DFT results

r2SCAN with spin–orbit coupling run on GaOF (P2₁/c) finished: valence spin splitting = 0.00 meV, valence spin splitting coefficient α = 0.00 eV Å, conduction spin splitting = 0.00 meV, conduction spin splitting coefficient α = 0.00 eV Å
r2SCAN with spin–orbit coupling run on PbTlCsBr₆ (P312) finished: valence spin splitting = 62 meV, conduction spin splitting = 0.00 meV
r2SCAN with spin–orbit coupling run on AgKTe (P6₃/mmc) finished: valence spin splitting = 0.00 meV, valence spin splitting coefficient α = 0.00 eV Å, conduction spin splitting = 0.00 meV, conduction spin splitting coefficient α = 0.00 eV Å
r2SCAN with spin–orbit coupling run on CsBi(SO4)2 (R-3) finished: valence spin splitting = 0.00 meV, valence spin splitting coefficient α = 0.00 eV Å, conduction split off energy = 2.06 eV, conduction spin splitting = 0.00 meV, conduction spin splitting coefficient α = 0.00 eV Å
r2SCAN with spin–orbit coupling run on C₂₆H₃₀N₁₂O₈ (P-1) finished: valence spin splitting = 0.00 meV, valence spin splitting coefficient α = 0.00 eV Å, conduction spin splitting = 0.00 meV, conduction spin splitting coefficient α = 0.00 eV Å
r2SCAN with spin–orbit coupling run on C19H12ClF3O3 (P-1) finished: valence spin splitting = 0.00 meV, valence spin splitting coefficient α = 0.00 eV Å, conduction spin splitting = 0.00 meV, conduction spin splitting coefficient α = 0.00 eV Å
r2SCAN with spin–orbit coupling run on Li2PbThSe4 (P2/m) finished: valence spin splitting = 0.00 meV, valence spin splitting coefficient α = 0.00 eV Å, conduction spin splitting = 0.00 meV, conduction spin splitting coefficient α = 0.00 eV Å
r2SCAN with spin–orbit coupling run on TiBa₃S₅ (I4/mcm) finished: valence spin splitting = 0.00 meV, valence spin splitting coefficient α = 0.00 eV Å, conduction spin splitting = 0.00 meV, conduction spin splitting coefficient α = 0.00 eV Å
r2SCAN with spin–orbit coupling run on C₁₄H₁₂O₁₀Pb₂S₂ (P2₁/c) finished: valence spin splitting = 0.00 meV, valence spin splitting coefficient α = 0.00 eV Å, conduction spin splitting = 0.00 meV, conduction spin splitting coefficient α = 0.00 eV Å
r2SCAN with spin–orbit coupling run on WLi₄O₅ (P-1) finished: valence spin splitting = 0.00 meV, valence spin splitting coefficient α = 0.00 eV Å, conduction spin splitting = 0.00 meV, conduction spin splitting coefficient α = 0.00 eV Å
r2SCAN with spin–orbit coupling run on TlAcSe2 (R-3m) finished: valence spin splitting = 0.00 meV, valence spin splitting coefficient α = 0.00 eV Å, conduction spin splitting = 0.00 meV, conduction spin splitting coefficient α = 0.00 eV Å
r2SCAN with spin–orbit coupling run on C4H8Cl4O2Te (Cmcm) finished: valence spin splitting = 0.00 meV, valence spin splitting coefficient α = 0.00 eV Å, conduction spin splitting = 0.00 meV, conduction spin splitting coefficient α = 0.00 eV Å
r2SCAN with spin–orbit coupling run on SrHgSe₂O₆ (R-3) finished: valence spin splitting = 0.00 meV, valence spin splitting coefficient α = 0.00 eV Å, conduction spin splitting = 0.00 meV, conduction spin splitting coefficient α = 0.00 eV Å
r2SCAN with spin–orbit coupling run on Sr2NpO5(OH) (P1) finished: valence spin splitting = 160 meV, conduction spin splitting = 33 meV, conduction spin splitting coefficient α = 0.10 eV Å
r2SCAN with spin–orbit coupling run on AlCuBr₃Cl (P1) finished: valence spin splitting = 0.00 meV, valence spin splitting coefficient α = 0.06 eV Å, conduction spin splitting = 0.00 meV, conduction spin splitting coefficient α = 0.06 eV Å
r2SCAN with spin–orbit coupling run on La3Te4Br (Pnma) finished: valence spin splitting = 0.00 meV, valence spin splitting coefficient α = 0.00 eV Å, conduction spin splitting = 0.00 meV, conduction spin splitting coefficient α = 0.00 eV Å